## rhombohedral Pd3Se8 (No. 148), neutral O interstitial defect, periodic cell with 44 atoms
DFT (r2SCAN) results
N(E) within ~0.4 eV of EF: 0.515 states/eV per atom

## rhombohedral GaInP2 (11-20) surface (No. 166), 4.0 Å thick
WC results
ionization potential (IP): 4.74 eV

## cubic Mo3Nb (110) surface (No. 225), 11.2 Å thick
hybrid DFT (HSE06) results
remark: doubtful
N(E) within ~0.2 eV of EF: 0.592 states/eV per atom

## trigonal Nb2Ta6Ti (10-10) surface (No. 164), 8.0 Å thick
hybrid DFT (HSE06) results
work function φ: 3.83 eV

## Sr2CaAu (Pnma), (010) surface, 20.6 Å film
DFT (r2SCAN) results
work function φ: 2.59 eV

## tetragonal Pd2Nb (100) surface (No. 139), 10.0 Å thick
mBEEF results
calculated E_gap: 0.00 eV

## rhombohedral Zn2HgBeS4 (11-20) surface (No. 160), 9.4 Å thick
DFT (r2SCAN) results
E_vac − E_CBM: 3.96 eV

## orthorhombic MnCaOS (No. 36)
DFT (PBEsol) results
remark: not the ground state
average electron effective mass: 1.84 m_e